Formula & Space group & System & Method & Remark & Result \\
\hline
single Mg adatom at a densely packed step edge of Rh(100) & - & - & transition-state theory on RPBE with PBEsol's prefactor & the same calculation in r2SCAN+rVV10 missed its lab check on barriers & terrace site-to-site jump frequency per path at 25 °C 19000 s⁻¹; terrace site-to-site jump frequency per path at 100 °C 930000 s⁻¹; terrace site-to-site jump frequency per path at 250 °C 7.8e+07 s⁻¹; terrace site-to-site jump frequency per path at 400 °C 9.1e+08 s⁻¹ \\
H-covered InN(0001) surface & - & reaction GaCl(g) + H* → GaHCl* (insertion in a surface bond) at a surface In atom, three out of four top-layer atoms carry H, 1.30 nm² simulation cell & r²SCAN+rVV10 & - & R(Ga-In) in the transition-state geometry, new bond 3.12 Å; R(Ga-H) in the transition-state geometry, new bond 1.56 Å; d(In–H) at the TS (bond cleaved) 3.37 Å; minimum possible magnitude of the imaginary frequency at the saddle point 110 cm-1 \\
monoclinic HfO2(001), aminated, with areal densities of 3.8 nm⁻² bridging NH2 and 3.8 nm⁻² bridging OH & - & recoil ejection of H from the surface, H atom 1.39 Å below the topmost atom, with 1 H-O bond to the surface, recoil along the outward surface normal, 1.06 nm² cell, 0 K & PBEsol on r²SCAN geometries & not checked against measurements & vertical dissociation energy for removing a neutral hydrogen atom at fixed geometry 5.33 eV \\
zinc-blende SiGe & - & Zn interstitial defect (Zn(i)), an ordered alloy, charge +1, spin 1/2, about Td symmetry, nucleus: Si with 4 Ge at 2.40 Å, 9.91 Å from the atom with the most spin, mean of 12 alike & hybrid DFT (HSE06) & - & net spin within the atom's Voronoi cell 0.005 electrons; spin-up minus spin-down p occupation in the atom's PAW sphere 0.001 electrons \\
Pd substituting for one Ir atom at a depth of 4.4 Å in Al/Ir-terminated IrAl(110) & - & - & rev-vdW-DF2 & - & Pd z-coordinate relative to the top atoms of the clean slab (positive towards vacuum) -4.41 Å; off-site displacement of Pd 0.01 Å; nearest-neighbor Pd–Al distance 2.62 Å; nearest-neighbor Pd–Ir distance 2.97 Å; net Bader charge of Pd -1.27 e; maximum displacement of the host atoms 0.04 Å \\
an extra F atom in amorphous Ir45Ta55 & - & mean over cells & DFT (r2SCAN) & not checked against measurements; the search's rougher settings may have chosen the wrong site or path; an unconverged hop may be higher; a learned potential made the glass & ΔZPE of the permeation activation energy, from gas-phase F2 0.02 eV \\
layered hexagonal phase of GaN containing magnesium at 8.33% and tin at 8.33% of the cation sites, constrained to stay flat & - & σ = 0, single SQS configuration, Ga40Mg4Sn4N48 & DFT-PBEsol & not checked against measurements & energy difference from the wurtzite phase, E − E_wurtzite 383.9 meV per formula unit \\
gaseous HNEt2 & - & name: diethylamine & binary-encounter-Bethe (BEB) theory on G0W0 levels//ωB97X-D3(BJ) & this method missed its lab check & maximum total EI cross section 14.6 Å² \\
h-BN & P63/mmc & pair made of B-site Be and B-site Be (Be(B)–Be(B)), at the measured lattice, charge +1, spin 3/2, about C1 symmetry, nucleus: N with 2 B at 1.45 Å and 1 Be at 1.66 Å, 2.68 Å from the atom with the most spin & DD-PBE0 on HSE06 geometries & - & ¹⁴N isotropic hyperfine coupling constant 7.67 MHz; dipolar hyperfine coupling T of ¹⁴N (A∥ = A_iso + 2T) 7.80 MHz; ¹⁴N nuclear quadrupole coupling constant 3.56 MHz; net spin within the atom's Voronoi cell 0.494 electrons \\
Pt–ring bond cleavage in adsorbed Pt(cyclo[CH2CH2CHCHCH2CHCHCH]) on Pt(111), giving Pt* and cyclo[CH2CH2CHCHCH2CHCHCH]* & - & - & optB88-vdW//rev-vdW-DF2 & the same calculation in rev-vdW-DF2 missed its lab check; the saddle has no imaginary mode on a rigid slab; the barrier may be too low, as DFT didn't follow the whole path; the barrier may be far too high, as the path may not begin at the reactant's lowest pose; DFT didn't follow the whole path & reaction barrier measured from the adsorbed reactant 1.37 eV \\
thermal ALD of RuAl on Al/Ru-terminated RuAl(110) from Ru(EtCp)2, then Al(CH3CH(CH2)CH3)3 & - & doses: 10 Pa for 2 s then 100 Pa for 10 s, with 5 s purges & a mean-field microkinetic model on optB88-vdW//rev-vdW-DF2 (worse than guessing on published processes) & this model missed its lab check; the model has no sink for the precursor's carbon, so any that stays limits growth; no growth of RuAl, with solid C favoured; that may be false, as this functional puts deposition too far uphill; the co-reactant alone keeps depositing its own metal; not yet steady & net Al GPC at 200 °C 0.47 atoms/nm²; net Ru GPC at 200 °C 0.00 atoms/nm² \\
alpha-Al2O3 & R-3c & Zr on Al's site next to interstitial H, charge +1, spin 1/2, about C1 symmetry, nucleus: O with 1 H at 1.59 Å and 4 Al at 1.90 to 2.04 Å, 1.59 Å from the atom with the most spin & hybrid DFT (HSE06) & this charge is never the stable one & spin-up minus spin-down p occupation in the atom's PAW sphere 0.129 electrons \\
fluorinated bixbyite In2O3(111), with 10.1 F per nm² & - & recoil ejection of F from the surface, single recoil event of 5.52 eV, F knocked outward at 0° to the surface normal, starting 0.39 Å below the highest atom, 2 F-In bonds to the substrate, 1.78 nm² supercell at 0 K & r²SCAN molecular dynamics & - & height gained by the fluorine atom after 7.39 fs 0.54 Å; height gained by the fluorine atom after 15.84 fs 1.07 Å; height gained by the fluorine atom after 24.3 fs 1.51 Å; height gained by the fluorine atom after 36.74 fs 2.03 Å; height gained by the fluorine atom after 51.71 fs 2.55 Å; height gained by the fluorine atom after 68.7 fs 3.07 Å \\
rock-salt ZrN & Fm-3m & Pd migration by the vacancy mechanism, path: the lowest for long-range travel, on Zr's site, paired with a vacancy of Zr & RPBE & a rival form or path lies close; not checked against measurements & migration volume (positive if pressure raises the barrier) 4.4 Å^3; minimum ∂Em/∂ε_biax over orientations, (001) plane, tensile strain positive -136 meV/%; dE_m/dε for in-plane biaxial strain, (001) plane (ε > 0 in tension, max. over orientations) -79 meV/%; lower limit over orientations of the slope of hopping barrier versus tensile strain, uniaxial loading along [100] -56 meV/%; max. dE_m/dε over orientations (uniaxial stress ∥ [100], tensile ε > 0) -14 meV/% \\
amorphous In-Ga-Zn oxide (In:Ga:Zn = 1:3:6) & - & Zn atom (bonded to 4 O; 3.69 Å from the defect) at an O vacancy with one H 2.9 Å away (charge -1; as H on metal; the missing O was bonded to 1 Ga and 3 Zn; the metals nearest to the vacant site are Zn at 1.7 Å, Ga at 1.7 Å, Zn at 1.7 Å, Zn at 2.6 Å and Zn at 2.9 Å) & DFT (r2SCAN) & such values missed their lab check; a learned potential made the glass; metals trap two of the electrons, and in HSE06 such forms are almost never as stable as charge +1 & ⁶⁷Zn quadrupolar coupling constant C_Q -20.3 MHz; ηQ 0.85 \\
gaseous CF2CFCF2 & - & name: pentafluoroallyl radical & binary-encounter-Bethe (BEB) theory on G0W0 levels//ωB97X-D3(BJ) & this method missed its lab check & maximum total EI cross section 10.7 Å² \\